Calculated properties

CsMnCoCl6 (P312) by HSE06 hybrid DFT (remark: doubtful) => m_h* (harmonic average over directions) 4.168 mₑ
V2Ru4ZnSi (P4/nmm), (100) plane strained biaxially by +3% by r2SCAN meta-GGA (remark: doubtful) => strain energy per atom 30.56 meV atom⁻¹
Nb3PbC (Cmcm), on the lattice of Nb3SnC by DFT (PBEsol) => electronic density of states near the Fermi level (within about 0.2 eV) 0.636 states/eV per atom
La2STeH2 (P-3m1) by DFT (PBEsol) => minimum optical phonon frequency ω_min at the Γ point (imaginary modes negative) 97.70 cm-1, average high-frequency dielectric constant 9.038, polarization-averaged long-wavelength refractive index 3.006
Sc3Y2Ga2N7 (R3m) by DFT (PBEsol) => CBM effective mass 0.33 mₑ
tetragonal triuranium silicide by r2SCAN meta-GGA => a-axis lattice constant 5.953 Å, c-axis length 8.543 Å, crystal density 16.28 g/cc, average nearest-neighbor distance ⟨d_NN⟩ 2.860 Å, d_min(U–first shell) 2.821 Å, maximum first-shell bond length around uranium 3.188 Å [measured: a = 6.033, c = 8.691 Å (tetragonal, X-ray diffraction), density 15.6 g/cm³]
diniobium carbide (P-3m1) by TPSS => electronic density of states near the Fermi level (within about 0.2 eV) 0.420 states/eV per atom
YNbSe4 (I4_1/a), pressure: 4 GPa by r2SCAN meta-GGA => V/N 24.9 Å³/atom
KTlBa2Br6 (R3) by DFT (PBEsol) => optical transition energy (median) 7.201 eV
C16H12N2O8PtS4 (P-1), pressure: 2 GPa by DFT-LDA (remark: doubtful) => m_h* (harmonic average over directions) 9.011 mₑ
MnRh2Si (Fm-3m) by DFT-LDA => E_form -0.44 eV atom⁻¹
Ag2InBS4 (I-4) by DD-RSH-CAM => calculated direct gap E_g,dir 2.657 eV
gamma-germanium nitride by r2SCAN meta-GGA => V/N 9.9 Å³/atom
MgCu2SiTe4 (Amm2) by HSE06 hybrid DFT => electronic density of states near the Fermi level (within about 0.2 eV) 0.098 states/eV per atom
SnGe (F-43m) by GFN1-xTB (tight binding) => energy relative to the Amm2 phase 204.1 meV atom⁻¹
RuCo2CuNiAl5 (Amm2) by DFT (PBEsol) => V/N 12.1 Å³/atom
Co3Pt5 (P4/mmm) by DFT (PBEsol) (remark: doubtful) => magnetocrystalline anisotropy per atom (positive favours an easy axis over an easy plane) -0.107 meV atom⁻¹, E_MCA/V (easy axis positive) -1.270 MJ/m³
Mn2RhSe4 (C2/m), spins 120° spiral by HSE06 hybrid DFT => maximum local spin moment 3.966 μB
Co3Al2Si (P4/mmm), ↑↓↑↓ spin stacking of (110) planes by PBEsol+SOC => total magnetic moment per atom 0.00 μ_B/atom
Zr3RhFe2Al3 (P-62m) by MACE-MPA-0 (machine-learned potential) => E_form -0.54 eV atom⁻¹
TiPtNiZn (I-4m2) by WC => electronic density of states near the Fermi level (within about 0.2 eV) 0.646 states/eV per atom, average Fermi velocity 1.563 10⁵ m/s
Mn2FeCoC4 (I-4), [001] axis strained uniaxially by -2.4% by HSE06 hybrid DFT => electronic density of states near the Fermi level (within about 0.2 eV) 0.242 states/eV per atom, DOS spin polarization near E_F 16.78 %, maximum local spin moment 2.840 μB
ordered Cd0.5Zn0.5S (P-4m2), (110) plane strained biaxially by +0.8% by DFT (PBEsol) => a-axis lattice constant 3.926 Å, c-axis length 11.41 Å, crystal density 4.568 g/cc, average nearest-neighbor distance ⟨d_NN⟩ 2.407 Å, d_min(Cd–first shell) 2.511 Å, maximum first-shell bond length around cadmium 2.516 Å
NiCu9 (Cm) by MACE-MPA-0 (machine-learned potential) => minimum optical phonon frequency ω_min at the Γ point (imaginary modes negative) 94.80 cm-1